First-principles data

Crystal; Symmetry; System; Method; Remark; Defect formation energy [eV]
MgZnSi2N4; P21; neutral Si on the N site (site 2 of 4), 32-atom host supercell, chemical potentials taken from the elemental phases; SevenNet-l3i5 (machine-learned potential); -; 6.5
anti-CdI2-type tantalum hemicarbide; -; neutral Ta monovacancy, C-rich case, periodic cell with 27 atoms; PBEsol; -; 4.4
ordered Ta0.6Nb0.4C; R-3m; neutral Ta monovacancy (site 1 of 2), 40-atom host supercell, chemical potentials taken from the elemental phases; PBE; -; 4.2
C15 YIr2; Fd-3m; neutral Y vacancy, 24-atom cell, Y-rich; PBEsol; -; 3.9
iron palladium (FePd); P63/mmc; neutral Fe monovacancy, Fe-rich case, periodic cell with 36 atoms; PBEsol; -; 1.3
galena (lead sulfide); -; neutral Pb monovacancy, Pb-rich case, periodic cell with 32 atoms; PBEsol; doubtful; 2.4
TiOsP; P31m; neutral Os monovacancy, 27-atom host supercell, chemical potentials taken from the elemental phases; PBEsol; -; 0.8
ordered PbSe0.5Te0.5; R-3m; neutral Se monovacancy, 32-atom host supercell, chemical potentials taken from the elemental phases; PBE; -; 2.3
WMoS2Se2; P3m1; neutral S monovacancy (site 1 of 4), 36-atom host supercell, chemical potentials taken from the elemental phases; PBE; doubtful: it includes the strain energy of another functional's geometry; 2.9
K4Na4AsPCl2; Pm; neutral Na vacancy (next to 3 Cl and 1 P), 24-atom cell, from the pure elements; PET-OMat-S (machine-learned potential); -; 0.4
Y2ScInN4; I4/mmm; neutral Y interstitial, 32-atom cell, from the pure elements; r2SCAN; doubtful: it includes the strain energy of another functional's geometry; 7.3
ordered Mg0.5Zn0.5O; P3m1; neutral Mg monovacancy, in-plane strain: +2% biaxial, plane: (0001), cell size: 36 atoms, μ_i = μ_i(pure element); r²SCAN+D3(BJ); -; 9.2